First-principles data

outward diffusion of P at the Si-terminated C54-TiSi2(111) surface (axes a < b < c, 1.5 P atoms/nm², from its most stable site 2.15 to 4.3 Å deep to that up to 2.15 Å deep) was studied in RPBE on rescaled rev-vdW-DF2 geometries (remark: not checked against measurements; the clean surface is partly reconstructed; metastable, as a structure with a displaced host atom lies over 1 eV lower; the saddle leads to a state with a displaced host atom; not the effective barrier, as the route passes a lower minimum that would trap the atom), where its energy of the saddle point relative to the starting site (without zero-point energy) equals 0.03 eV.
Within rev-vdW-DF2, inward diffusion of O at the Sc-terminated ScSi(010) surface (axes c < a < b, the most weakly bound atom of an adsorbed layer of 10.3 O atoms/nm² (6 per cell), with the others left on the surface, from its most stable site on the surface to that up to 2.15 Å deep) (remark: not checked against measurements; metastable, as a structure with a displaced host atom lies lower; a lower minimum on the outer side makes the barrier from there higher; the saddle leads to a state with another adatom moved; not the effective barrier, as the route passes a lower minimum that would trap the atom) is found to have an energy of the saddle point relative to the starting site (without zero-point energy) of 0.61 eV.
subsurface S migration toward the Si-terminated (112) surface of tetragonal-phase MoSi$_{2}$ (S areal density 1.2 nm⁻², from the energetically preferred site 2.15–4.3 Å below the surface to that in the top 2.15 Å) was studied in r²SCAN+rVV10 on rescaled rev-vdW-DF2 geometries (remark: not checked against measurements; metastable, as a structure with a displaced host atom lies over 1 eV lower; the saddle leads to a state with a displaced host atom; not the effective barrier, as the route passes a lower minimum that would trap the atom), where its energy of the saddle point relative to the starting site (without zero-point energy) equals 0.95 eV.
inward diffusion of Cl at the Co/Si-terminated CoSi2(110) surface (1.2 Cl atoms/nm², from its most stable site up to 2.15 Å deep to that 2.15 to 4.3 Å deep) was studied in rev-vdW-DF2 (remark: not checked against measurements; metastable, as a structure with a displaced host atom lies over 1 eV lower; a lower route may have been missed; the saddle leads to a state with a displaced host atom; not the effective barrier, as the route passes a lower minimum that would trap the atom), where its energy of the saddle point relative to the starting site (without zero-point energy) equals 0.01 eV.
Within rev-vdW-DF2, outward transport of phosphorus atoms at the Al$_{3}$Ti (110) facet terminated by aluminum (1.4 P atoms/nm², from the most stable subsurface site within 2.15 Å of the surface to the most stable surface site) (remark: not checked against measurements; a host atom moved far off its site; metastable, as a structure with a displaced host atom lies over 1 eV lower; the saddle leads to a state with a displaced host atom; not the effective barrier, as the route passes a lower minimum that would trap the atom) is found to have an energy of the saddle point relative to the starting site (without zero-point energy) of 0.18 eV.
Within rev-vdW-DF2, outward diffusion of Si at the Al/Sc-terminated Al3Sc(111) surface (1.1 Si atoms/nm², from its most stable site up to 2.15 Å deep to that on the surface) (remark: not checked against measurements; metastable, as a structure with a displaced host atom lies lower; the saddle leads to a state with a displaced host atom; not the effective barrier, as the route passes a lower minimum that would trap the atom) is found to have an energy of the saddle point relative to the starting site (without zero-point energy) of 0.16 eV.
outward diffusion of Cl at the Al/Ru-terminated RuAl(110) surface (1.3 Cl atoms/nm², from its most stable site 2.15 to 4.3 Å deep to that on the surface) was studied in rev-vdW-DF2 (remark: not checked against measurements; metastable, as a structure with a displaced host atom lies lower; the saddle leads to a state with a displaced host atom; not the effective barrier, as the route passes a lower minimum that would trap the atom), where its energy of the saddle point relative to the starting site (without zero-point energy) equals 0.31 eV.
H migration at Pt(111) (toward the bulk) (2.1 H nm⁻², initial state: lowest-energy site ≤ 2.15 Å deep, final state: lowest-energy site 2.15–4.3 Å deep) was studied in rev-vdW-DF2 (remark: not checked against measurements; not the effective barrier, as the route passes a lower minimum that would trap the atom), where its energy of the saddle point relative to the starting site (without zero-point energy) equals 0.35 eV.